Calculated properties

| Formula | Space group | Case | Theory | Remark | Result |
|---|---|---|---|---|---|
| Ca3Mg4Ga4 | Immm | (100) surface, slab: large | RPBE | - | ΔE_Cl (RPBE) -2.593 eV |
| Al3SrSi(112) surface | I4mm | - | RPBE | - | ΔE_Cl (RPBE) -1.775 eV |
| ordered Mg2In2.5Ga0.5(201) surface | P-1 | - | RPBE | relaxed again to a volume 8% larger than its try's | ΔE_Cl (RPBE) -1.47 eV |
| ScMg2In3 | Cmmm | (131) surface, slab: large | RPBE | - | ΔE_Cl (RPBE) -1.84 eV; DFT-RPBE OH adsorption energy -1.46 eV; energy of adsorption of Cl minus that of OH using the Hammer–Hansen–Nørskov revised PBE (RPBE) functional -0.385 eV |
| Cu3AsTe4 | P-43m | (110) surface, slab: large | RPBE | - | ΔE_Cl (RPBE) 0.10 eV |
| rock-salt LaSb(100) surface | Fm-3m | - | RPBE | - | ΔE_Cl (RPBE) -0.74 eV |
| Zn5Ca | P6/mmm | - | RPBE | −1.56 eV and −1.86 eV on other faces | ΔE_Cl (RPBE) -2.34 eV |
| AlTi2Sb3(110) surface | P-4m2 | slab: large | RPBE | - | ΔE_Cl (RPBE) -1.56 eV |